Computed values

Within DFT-r2SCAN, BaEu(CN2)Br2 (Cm) is found to have a first-neighbor distance r(C–N) of 1.23 angstrom, a first-neighbor distance r(Eu–N) of 2.62 angstrom, a first-neighbor distance r(Ba–N) of 2.76 angstrom and a first-neighbor distance r(Eu–Br) of 3.16 angstrom.
Eu2GdO6Sb (I4/m) was studied in DFT-r2SCAN, where its in-plane electron effective mass m*_ab equals 0.44 m_0 and its electron effective mass m_e* along the c direction equals 0.43 m_0.
Within DFT-r2SCAN, Ce3NS3 (Pnma) is found to have a V/N of 23 A^3/atom.
C16H32N6NiO14 (P-1) was studied in r²SCAN+rVV10 shifted to the HSE06 gap, where its n (λ = 589 nm, E at 24° to a) equals 1.52, its refractive index at 589 nm at 26° to the c axis equals 1.78 and its refractive index at 589 nm in a direction 51° from the b axis equals 1.80.
Ti4GeSiC2 (P-6m2) was studied in DFT-r2SCAN, where its Drude plasma frequency equals 4.39 eV, its RMS Fermi velocity equals 4.96 ×10⁵ m/s, its resistivity–mean free path product (ρλ) equals 14.1 ×10⁻¹⁶ Ω m², its lowest free-carrier plasma energy equals 3.32 eV, its highest plasma frequency ω_p in any direction equals 4.84 eV and its product of resistivity and electron mean free path along the most favourable axis equals 12.1 ×10⁻¹⁶ Ω m².
C9H7Mo2N7O6 (P-1) was studied in r²SCAN+rVV10, where its single-crystal elastic constant C44 equals 5.0 GPa, its single-crystal elastic constant C55 equals 19.7 GPa, its single-crystal elastic constant C66 equals 12.5 GPa, its single-crystal elastic constant C14 equals 6.1 GPa, its single-crystal elastic constant C15 equals 8.3 GPa and its single-crystal elastic constant C16 equals -2.4 GPa.
Within DFT-r2SCAN, LaPtZnGe2 (I-4m2) is found to have a La 5d electron count per atom (filled states) of 2.3, an occupied La 5d band center relative to the Fermi level of -2.75 eV, a La 4f electron count per atom (filled states) of 0.2, an occupied La 4f band center relative to the Fermi level of -2.03 eV, a Pt 5d electron count per atom (filled states) of 9.0 and an occupied Pt 5d band center relative to the Fermi level of -3.64 eV.
Within DFT-r2SCAN, TiMo2Ga (Ama2) is found to have a R(450 nm) of 58 %, a R(550 nm) of 56 %, a R(633 nm) of 59 % and a R(650 nm) of 59 %.